First-principles data

We ran ωB97X-D3(BJ) on gaseous TaHF2⁺ (doublet, cation of: difluorohydridotantalum) and found that its q_Hirshfeld(Ta) is 1.25 e, its q_Hirshfeld(H) is -0.04 e, its partial charge per F atom (Hirshfeld) is -0.10 e, its spin population (Hirshfeld) of the tantalum atom is 0.98, its spin population (Hirshfeld) of the hydrogen atom is 0.00 and its unpaired spin population on each fluorine from Hirshfeld analysis is 0.01.
When polar orthorhombic (Pca21) ZrO2 with Y on 6.25% of the cation sites and compensating vacancies on 1.56% of the O sites (film orientation (111), biaxial strain -1%, alloy model: one Zr30Y2O63 SQS, domain state: single, tensor axes: 1 = long axis, 3 = P direction from the fluorite reference) is calculated with r²SCAN+rVV10 (remark: not checked against measurements), the elastic stiffness C44 is 83 GPa, the elastic stiffness C55 is 82 GPa and the elastic stiffness C66 is 116 GPa.
We ran CCSD(T)//ωB97X-D3(BJ) on the gas-phase protolysis SiH2Cl2 + HN(CH3)2 → SiH2ClN(CH3)2 + HCl and found that its enthalpy change of the reaction at 298 K is 17.4 kJ mol⁻¹.
When the reaction Ti(N(CH3)2)4* → Ti(N(CH3)2)3* + N(CH3)2* on Si-terminated C54-TiSi2(111) precovered with 17.6 Ti per nm² (A = 1.82 nm²) is calculated with r²SCAN+rVV10//rev-vdW-DF2 (remark: the same calculation in rev-vdW-DF2 missed its lab check on clean surfaces' barriers; the program warned about an electronic state; the barrier may be too high, as the path starts above the reactants' lowest state), the E_a from the adsorbed reactant is 0.30 eV.
When As at the Al position in α-Al2O3 (charge +1, spin 1/2, about C3 symmetry, nucleus: O with 3 Al at 1.87 to 1.99 Å and 1 As at 1.93 Å, 1.93 Å from the atom with the most spin, mean of 3 alike) is calculated with r²SCAN on HSE06 geometries (remark: this charge is never the stable one), the quadrupolar coupling constant χ of oxygen-17 is -4.30 MHz and the spin density integrated over the atom's Voronoi cell is 0.137 electrons.
When Si on Ga's site next to a vacancy of Ga in β-Ga2O3 (C2/m) (charge -2, on the Ga site with 4 O at 1.84 to 1.87 Å, atom: Si with 6 O at 1.75 to 1.85 Å, part of the defect) is calculated with HSE06 ΔSCF on r²SCAN geometries (remark: such values missed their lab check; the frozen core may make Si's shifts 10 to 20% too large), the ΔE_B(Si 2p) relative to Si_Ga (q = +1) is -1.26 eV.
We ran r2SCAN meta-GGA on a Ga atom (bonded to 4 O; 3.91 Å from the defect) at an O vacancy holding two H (charge 0; as two H on metals; the missing O was bonded to 1 In and 3 Zn; nearest metals Zn at 1.9 Å, Zn at 1.9 Å, In at 2.1 Å, Zn at 2.2 Å and In at 3.6 Å) in amorphous oxide with a metal composition of In:Ga:Zn = 5:1:6 (remark: not checked against measurements; a learned potential made the glass; with the core hole its sign may differ) and found that its Ga 1s XPS binding energy shift (initial-state approximation) referenced to the mean of all Ga sites in the defect-free film is 0.14 eV and its initial-state Ga 1s core-level binding energy shift relative to the same atom in the defect-free structure is -0.04 eV.
We ran r²SCAN-D4//ωB97X-D3(BJ) on the gas-phase ion-pair dissociation e⁻ + AlCl(OH)2 → Al(OH)2⁺ + Cl⁻ + e⁻ (remark: not checked against measurements; a structure keeps a stray imaginary mode) and found that its reaction threshold energy from thermochemistry at 0 K is 8.84 eV.
When the reaction [C5H13O2Si]* + Hf(NEtMe)4 → NEtMe* + [C5H13O2Si]Hf(NEtMe)3* (Hf(NEtMe)4 = tetrakis(ethylmethylamido)hafnium) at a full inhibitor layer of trimethoxy(propyl)silane (bound by Si(nPr)(OMe)3 + H* → SiC5H13O2* + CH4O; 2.5 per nm²) on amorphous HfO2 surface bearing 6.7 OH groups per nm² (1.19 nm² periodic slab, gas held at 10 Pa) is calculated with transition-state theory on optB88-vdW//r²SCAN+rVV10 (remark: not checked against measurements; from a constrained structure, not a true saddle; one patch of a glass that a learned potential made; with estimated vibrations), the Arrhenius activation energy of the surface reaction starting from the adsorbed state at 250 °C is 2.62 eV, the log10 of the first-order rate constant for reaction of the adsorbed species, in s⁻¹, at 250 °C is -15.8 and the decadic logarithm of the reaction probability per incident molecule at 250 °C is -27.2.
When the reaction 1/2 Br2(g) → Br(surface) on initially bare NiAl(110), after adsorbing 13.0 Br per nm² (0.92 nm² cell) is calculated with r²SCAN+rVV10 (remark: this method missed its lab check; a rebuilt layer, which a real surface needn't reach), the average reaction energy from zero to this coverage is -1.64 eV and the mean energy of reaction for raising the coverage from 8.7 per nm² to this value is -1.13 eV.
We ran PBEsol + Landauer transport on the bcc-Mo Σ5 (001) twist grain boundary containing Cl (interstitial impurity, 2.01 impurity atoms per nm²) (remark: the same calculation in r2SCAN missed its lab check on pure metals' clean boundaries; may not be converged) and found that its change in specific resistance relative to the clean grain boundary is 0.25 fΩ m², its area-specific resistance is 1.32 fΩ m², its average reflection probability R is 62.7 % and its ballistic Landauer conductance per unit area is 0.4752 ×10¹⁵ S/m².
We ran HSE06+rVV10 on r²SCAN+rVV10 geometries on Li/1T-HfS2 monolayer with one upper-face S monovacancy (one Li atom, no substrate) (adatom arriving from the upper side, at its relaxed position, 47-atom periodic layer) (remark: the spin state depends on the k-mesh) and found that its highest occupied eigenvalue aligned to the electrostatic vacuum potential on the atom's side is -4.79 eV and its LUMO energy relative to the vacuum level on the atom's side is -4.53 eV.
We ran r²SCAN+rVV10 on SiH2Cl2 on bare tetragonal rutile SnO2(110) (adsorbed without dissociation, 0.78/nm²) (remark: at best metastable, as a reacted form is lower in r2SCAN+rVV10) and found that its shortest Cl(adsorbate)-Sn(surface) bond length is 2.83 Å, its maximum adsorption-induced Si–Cl bond length change is 0.038 Å and its maximum adsorption-induced Si–H bond length change is -0.013 Å.
We ran ωB97M-V/SMD//B3LYP-D4 on Si–O bond cleavage by aqueous OH⁻ in the low-k organosilicate cluster model Si(OSiH3)2(CH3)-OSiH3 (with 3 extra explicit water molecules and 1 M etchant, via an associative route) (remark: this method missed its lab check; the change with temperature is unreliable) and found that its Gibbs free energy barrier at 80 °C (largest rise from the reactants or any preceding minimum) is 67.2 kJ mol⁻¹ and its lg(k/s⁻¹) per bond from Eyring theory at 80 °C and c(etchant) = 1 mol/L is 2.9.
When the decomposition of SiI3OH* into SiI2OH* and I* over the Mo/Si-terminated (110) facet of MoSi2 in its tetragonal phase is calculated with harmonic transition-state theory on optB88-vdW//rev-vdW-DF2 (remark: the same calculation in rev-vdW-DF2 missed its lab check on barriers; the barrier may be too low, as DFT didn't follow the whole path), the log10 of the forward rate constant in s⁻¹ at 200 °C is 11.1, the log10 of the forward rate constant in s⁻¹ at 300 °C is 11.3, the log10 of the forward rate constant in s⁻¹ at 400 °C is 11.4, the log10 of the reverse rate coefficient in s⁻¹ per surface site at 300 °C, for unit coverages of the reacting species is 4.1 and the log10 of the fraction of gas-phase collisions with the surface that lead to reaction at 300 °C is 0.0.
We ran LAK on r²SCAN geometries on an O atom (bonded to 2 In and 1 Ga; 3.92 Å from the defect) at interstitial H (charge -1; as a hydroxyl; nearest metals In at 2.6 Å, In at 2.7 Å, In at 3.0 Å, In at 3.0 Å and In at 3.1 Å) in amorphous oxide with a metal composition of In:Ga:Zn = 3:1:2 (remark: such values missed their lab check; a learned potential made the glass; the structure isn't a minimum in HSE06; it may ionize in a larger cell; metals trap two of the electrons, and in HSE06 such forms are almost never as stable as charge +1; includes a lasting rearrangement of the glass) and found that its NQCC C_Q for ¹⁷O is 5.31 MHz.
We ran DFT (PBEsol) on 6.25 cat.% La-doped tetragonal (P42/nmc) ZrO2 with charge-compensating vacancies on 1.56% of the oxygen sites and the dopants filling consecutive cation planes perpendicular to the c axis of the polar phase (σ = 0, Zr30La2O63 supercell) (remark: not checked against measurements) and found that its average high-frequency dielectric constant ε_∞ is 5.54.
When an AcBbA BcCaB-stacked α-In2Se3 bilayer with the fourfold-coordinated sides facing inward (site order bottom to top, uppercase = anion, symmetric double-gate doping, T_el = 300 K, fixed ions) is calculated with rev-vdW-DF2 (remark: not checked against measurements; rough if the carriers fill a light pocket), the Fermi level measured upward from the valence band edge for a 2D hole concentration of 3×10¹³ cm⁻² is 30 meV, the Fermi level measured upward from the valence band edge for a 2D hole concentration of 1×10¹³ cm⁻² is 60 meV, the Fermi level measured upward from the valence band edge for a 2D hole concentration of 0.3×10¹³ cm⁻² is 91 meV, the height of the Fermi level above the bottom of the conduction band at 0.3×10¹³ electrons per square centimeter is 57 meV, the height of the Fermi level above the bottom of the conduction band at 1×10¹³ electrons per square centimeter is 133 meV and the height of the Fermi level above the bottom of the conduction band at 3×10¹³ electrons per square centimeter is 376 meV.
When the surface reaction Al(CH3)2(ads) + CuCl(ads) → Al(CH3)2Cl(ads) + Cu(ads) on Al-terminated θ-CuAl2(001) is calculated with RPBE//rev-vdW-DF2 (remark: the saddle is only one stage's, and another may be higher; a lower minimum lies just before the saddle; DFT didn't follow the whole path; the top lies below the separated reactants or products), the transition-state energy relative to the separately adsorbed reactants is -0.05 eV.
We ran PBE0-D3(BJ)/SMD//B3LYP-D4 on the aqueous cleavage of the Si-Si bond of SiH3-SiH3 (a cluster model of silicon) by water (helped by HF) (3 further explicit waters, etchant at 1 mol/L, direct path with no adduct) (remark: this method missed its lab check) and found that its Gibbs free energy barrier at 25 °C (largest rise from the reactants or any preceding minimum) is 137.6 kJ mol⁻¹ and its lg(k/s⁻¹) per bond from Eyring theory at 25 °C and c(etchant) = 1 mol/L is -11.3.
We ran r2SCAN meta-GGA on a Ga atom (with a share of the trapped electrons; neighbours O at 1.86, 1.87 and 1.88 Å; nearest metal Ga at 2.40 Å; 2.53 Å from the defect) at an O vacancy holding one H (charge -1; as H on metal; the missing O was bonded to 1 In and 2 Ga; nearest metals Ga at 1.6 Å, In at 2.1 Å, Ga at 2.5 Å, Zn at 3.4 Å and In at 3.5 Å) in amorphous InGaZnO4 of low density (5.53 g/cm³) (remark: not checked against measurements; a learned potential made the glass; metals trap two of the electrons, and in HSE06 such forms are almost never as stable as charge +1; includes a lasting rearrangement of the glass; without the cell's charged background, about 0.2 eV higher per unit of positive charge; with the core hole its sign may differ) and found that its Ga 1s XPS binding energy shift (initial-state approximation) referenced to the mean of all Ga sites in the defect-free film is -0.23 eV and its initial-state Ga 1s core-level binding energy shift relative to the same atom in the defect-free structure is 0.14 eV.
We ran HSE06 hybrid DFT on Pca21-phase ZrO2 with lanthanum on 6.25% of its cation sites, 1.56% of its O sites vacant to compensate and a further 1.56% vacant without compensation (fully relaxed, one Zr30La2O62 special quasirandom structure (SQS), single-domain, x_1 along the long axis and x_3 along P, with P referenced to fluorite) (remark: not checked against measurements) and found that its elastic stiffness C11 is 314 GPa, its elastic stiffness C22 is 364 GPa, its elastic stiffness C33 is 361 GPa, its elastic stiffness C23 is 120 GPa, its elastic stiffness C13 is 93 GPa and its elastic stiffness C12 is 121 GPa.
We ran B2GP-PLYP-D3(BJ)//ωB97X-D3(BJ) on H atom loss from gaseous NiHBr to form NiBr (remark: not checked against measurements) and found that its D_0 is 1.78 eV.
When the reaction CH3N(CH)CH2CN(CH)CH3* → CH3N(CH)CCH2* + CH3NCH* on Al/Co-terminated CoAl(110) is calculated with rev-vdW-DF2 (remark: this method missed its lab check), the E_a from the adsorbed reactant is 0.48 eV.
We ran ωB97M-V//ωB97X-D3(BJ) on gaseous AlCl2(OH) (name: dichloro(hydroxo)aluminium) and found that its energy change on structural relaxation of the cation after vertical ionization is -0.67 eV.
We ran RPBE//r²SCAN+rVV10 on the reaction Si3H8(g) → SiH(SiH3)2* + H* (dissociative adsorption) at two bonded surface atoms (bare Ge and bare Ge) on H-terminated Ge(110) except at the reaction site (surface supercell of 1.36 nm²) (remark: not checked against measurements) and found that its adsorption energy prior to reaction, negative for binding is 0.31 eV and its overall reaction energy, from the separated reactants to the product is -0.64 eV.
When a 5-layer stack of MoS2 in AbA BaB CbC BcB CbC stacking (sites lettered from the bottom, anions in capitals) is calculated with r²SCAN+rVV10 (remark: not checked against measurements), the conduction band edge at a fraction 0.53 of the path from Γ to K with respect to the vacuum level above the slab is -4.404 eV, the layer 1 character of the conduction-band minimum (bottom layer = 1) is 4 %, the layer 2 character of the conduction-band minimum (bottom layer = 1) is 13 %, the layer 3 character of the conduction-band minimum (bottom layer = 1) is 33 %, the layer 4 character of the conduction-band minimum (bottom layer = 1) is 36 % and the layer 5 character of the conduction-band minimum (bottom layer = 1) is 14 %.
We ran B2GP-PLYP-D3(BJ)//ωB97X-D3(BJ) on the gas-phase dissociative electron attachment e⁻ + Ni(CO)3(NCMe) → Ni(CO)2(NCMe)⁻ + CO (NCMe: acetonitrile) (remark: not checked against measurements) and found that its reaction threshold energy from thermochemistry at 0 K is 1.24 eV.
When one He atom in HfSiO4 (amorphous) (lowest-energy site in one cell, centered 2.7 Å from the nearest atom of the pristine glass, shortest contact He–O 2.72 Å) is calculated with rev-vdW-DF2 on r²SCAN+rVV10 geometries (remark: not checked against measurements; a learned potential made the glass), the solution energy E_sol (gas-phase reference, negative = bound) is -0.03 eV.
We ran PBE0-D3(BJ) on the gas-phase reaction BEtCl2 → BCl2 + Et (remark: not checked against measurements) and found that its enthalpy of bond dissociation at 298 K is 415.3 kJ mol⁻¹ and its entropy of reaction, ΔS_rxn (T = 298 K, P = 1 bar) is 186 J/(mol K).
When an In atom (neighbours O at 2.09, 2.12, 2.19, 2.19 and 2.20 Å; nearest metal Zn at 3.04 Å; 2.13 Å from the defect) at an O vacancy (charge +1; the missing O was bonded to 2 In and 2 Zn; nearest metals Zn at 1.9 Å, In at 2.0 Å, In at 2.1 Å, Zn at 2.3 Å and Zn at 3.1 Å) in amorphous In-Zn oxide (In:Zn = 1:1) is calculated with r2SCAN meta-GGA (remark: a learned potential made the glass; it may ionize in a larger cell; this form is never the stable one in HSE06), the s-orbital spin population in the atom's PAW sphere is 0.013 electrons, the p-orbital spin population in the atom's PAW sphere is 0.015 electrons and the local d spin magnetization in the PAW sphere is 0.010 electrons.
When acid hydrolysis of the Si–O bond in the low-k organosilicate cluster model Si(CH3)(OH)2-OSiH3 by aqueous H3O⁺ (with 3 extra explicit water molecules and 1 M etchant, via an associative route) is calculated with ωB97M-V/SMD//B3LYP-D4 (remark: this method missed its lab check; probably too high, as the hydronium must stay beside the bond), the electronic energy of the entrance-channel complex relative to the separated-reactant asymptote is -38.6 kJ mol⁻¹, the electronic energy of TS1 (Si–O bond formation and 2 H transfers) relative to the separated reactants is 22.4 kJ mol⁻¹, the electronic energy of the intermediate adduct with respect to the isolated reactants is 21.0 kJ mol⁻¹, the ΔE(TS2, Si–O cleavage + H transfer) vs. separated reactants is 27.7 kJ mol⁻¹ and the electronic energy of the product complex relative to the isolated reactants is -20.6 kJ mol⁻¹.